## ScHf2NbO8 in I-4, neutral Sc(Hf) (8-fold site), 24-atom supercell, elemental reference states
r2SCAN+D3(BJ)-ATM results
formation energy: 3.0 eV

## Pb8SSe6Te in Cmmm, neutral Te-on-Pb antisite (next to 6 Se), 32-atom cell, from the pure elements
DFT (r2SCAN) results
formation energy: 2.7 eV

## BeCd3Zn2Te6 in P1, neutral Li(i), 24-atom supercell, elemental reference states
DFT (r2SCAN) results
remark: doubtful: it includes the strain energy of another functional's geometry
formation energy: 0.7 eV

## Hf4Ru7Si6 in Im-3m, neutral Va(Hf), 34-atom supercell, elemental reference states
LAK results
remark: doubtful: it includes the strain energy of another functional's geometry
formation energy: 4.4 eV

## HfSnGe2O8 in Imm2, neutral H interstitial, 36-atom cell, from the pure elements
hybrid DFT (HSE06) results
remark: doubtful: it includes the strain energy of another functional's geometry
formation energy: 1.6 eV

## SrGe2I6, neutral Va(I) (next to 1 Ge and 2 Sr) in a sheet, 27-atom supercell, elemental reference states
DFT-PBEsol results
formation energy: 2.9 eV

## Mo6PtGa in Pm-3, neutral Ga-on-Mo antisite, 32-atom cell, from the pure elements
r2SCAN-L results
remark: doubtful: it includes the strain energy of another functional's geometry
formation energy: 0.7 eV

## PdNiCu in I4mm, neutral Va(Cu), 27-atom supercell, elemental reference states
DFT (r2SCAN) results
remark: doubtful: it includes the strain energy of another functional's geometry
formation energy: 1.3 eV

## Ba2Ir3AgSn4 in P-4m2, neutral Ba vacancy, 30-atom cell, from the pure elements
PET-MAD-S 1.6 (machine-learned potential) results
formation energy: 3.7 eV

## Ni3Sn4 in R-3m, neutral Sn vacancy (10-fold site), 28-atom cell, Sn-rich
DFT (r2SCAN) results
formation energy: 1.4 eV

## MoFeIr6 in P4/mmm, neutral Fe-on-Ir antisite (next to 2 Fe, 8 Ir and 2 Mo), 32-atom cell, from the pure elements
DFT-PBEsol results
remark: not the ground state
formation energy: 0.3 eV

## Yb3Pt4 in R-3, neutral Va(Pt) (site 2 of 3), supercell of 28 atoms, under ytterbium-rich conditions
DFT (r2SCAN) results
remark: doubtful
formation energy: -0.6 eV

## MgTl2SiTe4 in I-42m, neutral Va(Te), 32-atom supercell, elemental reference states
TM results
remark: doubtful: it includes the strain energy of another functional's geometry
formation energy: 2.1 eV

## TaRhNi4 in F-43m, neutral Va(Ni), 24-atom supercell, elemental reference states
DFT (LDA) results
remark: doubtful: it includes the strain energy of another functional's geometry
formation energy: 2.2 eV

## RhNi3Se8 in P-3m1, neutral Se-on-Ni antisite, 36-atom cell, from the pure elements
r2SCAN+rVV10 results
remark: doubtful: it includes the strain energy of another functional's geometry
formation energy: 1.8 eV

## Ca2MnWN4 in Pmn21, neutral Mn(Ca), 32-atom supercell, elemental reference states
r2SCAN+rVV10 results
remark: doubtful: it includes the strain energy of another functional's geometry
formation energy: 2.1 eV

## TaW2Mo in Fm-3m, neutral W vacancy, 32-atom cell, from the pure elements
SevenNet-l3i5 (machine-learned potential) results
formation energy: 3.0 eV

## WNi7 in P-6m2, neutral Ni vacancy (site 3 of 3), 24-atom cell, W-rich
DFT-PBEsol results
formation energy: 1.9 eV

## ordered Ba0.2Ca0.8Te in C2/m, neutral Va(Te) (next to 6 Ca), 30-atom supercell, elemental reference states
DFT-PBEsol results
remark: doubtful
formation energy: 3.9 eV

## Ca3SbBr3 in Pm-3m, neutral Va(Sb), 28-atom supercell, elemental reference states
DFT (r2SCAN) results
formation energy: 4.5 eV

## ordered Hf0.75Zr0.25P in P3m1, neutral Va(P) (site 2 of 4), 32-atom supercell, elemental reference states
DFT-PBEsol results
formation energy: 4.0 eV

## BaPdI4O12 in P1, neutral Va(O) (site 9 of 12), 36-atom supercell, elemental reference states
SevenNet-l3i5+D3(BJ) (machine-learned potential) results
formation energy: 1.5 eV

## MgCdZn6O8 in P3m1, neutral Va(Zn) (site 1 of 2), 32-atom supercell, elemental reference states
DFT-PBEsol results
formation energy: 5.6 eV

## Li5NbO5 in C2/c, neutral Va(O) (site 3 of 3), 44-atom supercell, elemental reference states
MACE-MPA-0 (machine-learned potential) results
formation energy: 5.5 eV

## Hf2V3Rh in R-3m, neutral Rh(V), 24-atom supercell, elemental reference states
DFT-PBEsol results
formation energy: -1.1 eV

## Mg2Cd4S3Se3 in P2/m, neutral Va(Cd) (site 2 of 3), 24-atom supercell, elemental reference states
SevenNet-l3i5 (machine-learned potential) results
formation energy: 2.3 eV

## HfPtGe in Pnma, neutral Hf-on-Pt antisite, 24-atom cell, from the pure elements
PET-MAD-S 1.6 (machine-learned potential) results
formation energy: 1.3 eV

## Hf2ZrTiO8 in P-42m, neutral Va(O) (3-fold site), 24-atom supercell, elemental reference states
optB86b-vdW results
remark: doubtful: it includes the strain energy of another functional's geometry
formation energy: 6.3 eV

## Sr3Pt8Zn in Cm, neutral Pt vacancy (site 2 of 4), 36-atom cell, from the pure elements
DFT (r2SCAN) results
formation energy: 2.2 eV

## PdNiIn2 in Fm-3m, neutral Pd(Ni), 32-atom supercell, elemental reference states
N12 results
remark: doubtful: it includes the strain energy of another functional's geometry
formation energy: -0.8 eV

## LaRhPd2Al4 in R-3m, neutral Al-on-Rh antisite, 32-atom cell, from the pure elements
hybrid DFT (HSE06) results
remark: doubtful: it includes the strain energy of another functional's geometry
formation energy: 2.6 eV

## Cd3ZnSTe3 in Amm2, neutral Zn-on-S antisite, 32-atom cell, from the pure elements
DFT (r2SCAN) results
formation energy: 3.3 eV